1. amorphous 3:2:1 indium-gallium-zinc oxide, In atom (with a share of the trapped electrons; neighbours O at 2.13, 2.20, 2.23, 2.23 and 2.42 Å; nearest metal Ga at 3.07 Å; 1.98 Å from the defect) at an O vacancy (charge 0; the missing O was bonded to 3 In and 1 Ga; nearest metals Ga at 1.6 Å, In at 2.0 Å, In at 2.6 Å, In at 2.6 Å and In at 3.6 Å): LAK on r2SCAN geometries (remark: such values missed their lab check, which had only other elements; a learned potential made the glass) ¹¹⁵In nuclear quadrupole coupling constant (C_Q) 151 MHz, electric field gradient asymmetry parameter 0.02
2. gas-phase dissociative ionization e⁻ + BMe2(dmae) → BMe2⁺ + dmae + 2 e⁻, dmae: 2-dimethylaminoethoxo: PBE0-D3(BJ)//ωB97X-D3(BJ) (remark: not checked against measurements) 0 K thermochemical threshold energy 11.67 eV
3. 2H-MoTe₂, erbium replacing molybdenum: HSE06 hybrid DFT nearest-neighbour Er–Te distance, charge state 0 2.91 angstrom, displacement of Er from the lattice site in charge state 0 0.01 angstrom, nearest-neighbour Er–Te distance, charge state -1 2.90 angstrom, displacement of Er from the lattice site in charge state -1 0.05 angstrom, nearest-neighbour Er–Te distance, charge state -2 2.90 angstrom, displacement of Er from the lattice site in charge state -2 0.05 angstrom
4. oxygen vacancy near the a-ZrO₂/a-SiO₂ interface, d = 0.3 Å from interface 2 into a-SiO₂, first shell 1 Si / 2 Zr: TASK (remark: one site in one model; includes a wider rearrangement of the stack; the same calculation in HSE06 missed its lab check) Et − Ev (+2/0), a-ZrO₂ 3.90 eV
5. SiO₂/Si(001) stack (structure 3), Si atom (bonded to 3 O at 1.63 to 1.64 Å and 1 Si at 2.32 Å; bonded to the added O; 0.3 Å into the Si from the interface) at a regular Si-Si bond with added O (charge 0; 1.5 Å into the Si from the interface) in a stack: HSE06 ΔSCF (remark: atoms' shifts narrowly missed their lab check; one small model of the interface; the frozen core made Si's shifts 12% too large in test molecules) defect-induced shift in the Si 2p binding energy of the same atom 0.98 eV
6. magnesium-doped zinc blende BeO, 33.3 at.% on the cation sublattice, no applied stress, one SQS realization with cell contents Be₃₂Mg₁₆O₄₈: r2SCAN meta-GGA (remark: the same calculation in HSE06 missed its lab check) calculated band-gap energy (counting any defect levels) 5.99 eV
7. BN (#194), (101̄0) surface plane, layered hexagonal structure, 17.3 Å slab, cut between atomic planes 1.44 Å apart, with B and N outermost on both sides, reconstructed in a cell of 2.50 × 13.05 Å, for the B atom 0.17 Å below the outermost atom: r2SCAN+rVV10 (remark: the clean faces are a reconstruction, which may need heat to form; may depend on the slab's thickness; the slab may have begun to change phase, so it may depend on the thickness) Bader charge 2.26 e, minimum B-N distance 1.454 angstrom
8. reaction Si3H8* → SiH3SiHSiH3* + H* on Si-terminated MnP-type RhSi(011) (axes b < a < c) precovered with 4.4 PF3 per nm², slab cell with a surface area of 1.58 nm²: r2SCAN+rVV10//rev-vdW-DF2 (remark: the same calculation in rev-vdW-DF2 missed its lab check on clean surfaces' barriers) ETS − E(gas-phase reactant) -0.14 eV
9. CH₃C(CH₃)NCCH₃ on θ-CuAl₂(101), Al/Cu termination: rev-vdW-DF2 net Bader charge of the adsorbate -1.14 e, work-function difference between the surface with and without the adsorbate, one adsorbate per 1.41 nm² -0.69 eV, largest harmonic frequency of the adsorbed species 3030 1/cm
10. monoclinic ZrO₂ (#14), complex formed by nitrogen replacing oxygen and germanium replacing zirconium, charge 0, spin 1/2, on the O site with 3 Zr at a mean 2.09 Å, about C1 symmetry, nucleus: N with 1 Ge at 1.93 Å and 2 Zr at 2.25 to 2.28 Å, part of the defect and with the most spin: HSE06 hybrid DFT (remark: this charge is never the stable one) net p-electron spin within the atom's projector augmented-wave sphere 0.552 electrons
11. VN (vanadium nitride) (#187), interstitial platinum diffusion: r2SCAN meta-GGA (remark: not checked against measurements) migration barrier in all three dimensions 1.11 eV, formation energy of the highest transition state for Pt migration, referenced to bulk Pt 15.17 eV
12. gaseous Zr(NMe2)3(O2CH)⁺, doublet, cation of: tris(dimethylamido)(formato)zirconium: ωB97X-D3(BJ) minimum bond angle θ(N–Zr–O) 83 degrees, max. bond angle N-Zr-O 142 degrees, θ(O–Zr–O) 59 degrees